First-principles data

Q: What does r²SCAN+rVV10 give for the band of the antisymmetric deformation of CH3 bonded to N (mixed with the bend of CH bonded to two C and Hf; 12 modes per cell) at the reacting site after the step HfCp(NMe2)3 → Hf(C5H5)(NMe2)2* + NMe2* on clean Si(100)-p(2×2) with buckled dimers (1.2 nm² cell) (remark: not checked against measurements; the product may have lower forms)?
A: The per-cell infrared absorption intensity for light polarized normal to the surface is 10 km/mol.

Task: estimate the rev-vdW-DF2 result for the band of the bend of OH bonded to Hf and Zr (the higher in wavenumber of 2 such; one mode per cell) at the reacting site after the step Hf-O-H* + ZrCl4 → Hf-O-ZrCl3* + HCl (earlier: HfCl4 binds at O-H and loses Cl as HCl, then H2O replaces the grafted group's Cl with OH, releasing HCl (three times)) on hydroxylated α-cristobalite SiO2(101) (single silanols, 4.9 OH/nm²) (1.6 nm² cell) (remark: not checked against measurements; the product may have lower forms).
Answer: per-cell infrared absorption intensity for light polarized normal to the surface 44 km/mol

Q: What does DFT-PBEsol give for the band of the twist of NH2 bonded to Hf and Si (mixed with the rock of NH2 bonded to Hf and Si; one mode per cell) at the reacting site after the step N-Hf(NH2)(NEtMe)2* + NH3 → N-Hf(NH2)2(NEtMe)* + HNEtMe (earlier: Hf(NEtMe)4 binds at N-H and loses NEtMe as HNEtMe, then NH3 replaces the grafted group's NEtMe with NH2, releasing HNEtMe) on β-Si3N4(0001) with 6.0 NH2 and 6.0 NH per nm² (1.5 nm² cell) (remark: not checked against measurements; the product may have lower forms)?
A: The per-cell infrared absorption intensity for light polarized normal to the surface is 0.9 km/mol.

Task: estimate the DFT-PBEsol result for the band of the antisymmetric W-F stretch of F bonded to W (one mode per cell) at the reacting site after the step O-H* + WF6 → O-WF5* + HF on amorphous InGaZnO4 surface carrying 6.9 × 10¹⁴ OH/cm² (1.2 nm² cell) (remark: not checked against measurements; one small patch, and a learned potential made the glass; the product may have lower forms).
Answer: per-cell infrared absorption intensity for light polarized normal to the surface 5.5 km/mol